Simulation summary

SnZn2Se4 (I-42m), Sb-for-Sn substitution (SbSn), 1 out of 5; r²SCAN+D3(BJ)-ATM (remark: doubtful: it includes the strain energy of another functional's geometry); substitution energy 1.50 eV
W3TaS2Se6 (Pmm2), Br-for-Se substitution (BrSe) (site 1 of 3), 1 out of 12; rVV10; substitution energy 0.43 eV
SrPt4In (F-43m), Tl substituting for In, 1 in 4; HSE06 (remark: doubtful: it includes the strain energy of another functional's geometry); substitution energy 0.37 eV
Ir3V (Pm-3m), As-for-Ir substitution (As_Ir), 1 out of 24; SG4 (remark: doubtful: it includes the strain energy of another functional's geometry); substitution energy 1.34 eV
ZnHg2STe2 (Cm), Cl-for-Te substitution (ClTe) (site 2 of 4), 1 out of 12; r²SCAN (remark: doubtful); substitution energy -0.89 eV
Ni2HfSi2 (I4/mmm), Ag-for-Ni substitution (AgNi), 1 out of 10; PET-OMat-S (machine-learned potential); substitution energy 2.05 eV
AlAu2Ca (Pnma), Zn-for-Al substitution (ZnAl), 1 out of 8; PET-OMat-S (machine-learned potential); substitution energy 0.43 eV
A15 Nb3Al (Pm-3n), Pd substituting for Al, 1 in 16; r²SCAN; substitution energy -0.12 eV
BiN9 (P-1), O-for-N substitution (ON) (site 1 of 9), 1 out of 36; mBEEF (remark: doubtful: it includes the strain energy of another functional's geometry); substitution energy -0.19 eV
MnHf (Fd-3m), Zr-for-Hf substitution (ZrHf), 1 out of 12; PBEsol (remark: doubtful); substitution energy 0.14 eV
PdSe2 (Pbca), Ir substituting for Pd, 1 in 8; WC (remark: doubtful: it includes the strain energy of another functional's geometry); substitution energy -0.06 eV
tetragonal BaO2, Al-for-O substitution (AlO), 1 out of 32; PBEsol; substitution energy 4.35 eV